First-principles data

With HSE06, we obtain for monoclinic Cs$_2$RbLaBr$_6$ [P2$_1$/c] a computed direct band gap of 5.91 eV, a computed band gap including spin-orbit coupling of 5.73 eV and a computed direct gap E$_g$,dir with spin-orbit coupling included of 5.73 eV.

With GW (G0W0@r2SCAN), we obtain for tetragonal Hg$_2$Cd$_3$SeS$_4$ [I$\bar{4}$m2] a computed direct band gap of 1.08 eV, a Z$_{VBM}$ of 0.72, a CBM quasiparticle weight Z of 0.76, a computed band gap including spin-orbit coupling of 1.04 eV and a computed direct gap E$_g$,dir with spin-orbit coupling included of 1.04 eV.

With HSE06, we obtain for monoclinic PdSO$_4$ [C2/c] a computed direct band gap of 3.16 eV and a computed band gap including spin-orbit coupling of 3.14 eV.

Calculations on orthorhombic K$_2$SbF$_5$ [Cmcm] with r2SCAN yield a computed direct band gap of 5.44 eV and a computed band gap including spin-orbit coupling of 5.26 eV.

With HSE06, we obtain for orthorhombic Rb$_2$Pd$_3$S$_4$ [Fmmm] a computed direct band gap of 2.33 eV and a computed band gap including spin-orbit coupling of 2.20 eV.

With HSE06, we obtain for 4H-BaMnO$_2$ a computed direct band gap of 2.54 eV.

Calculations on rhombohedral Ac$_2$ZrP$_2$N$_6$ [R$\bar{3}$m] with HSE06 yield a computed direct band gap of 3.08 eV, a computed band gap including spin-orbit coupling of 2.61 eV and a computed direct gap E$_g$,dir with spin-orbit coupling included of 3.00 eV.

Calculations on monoclinic RbTlCdBr$_4$ [P2$_1$/m] with HSE06 yield a computed direct band gap of 4.64 eV, a computed band gap including spin-orbit coupling of 4.37 eV and a computed direct gap E$_g$,dir with spin-orbit coupling included of 4.49 eV.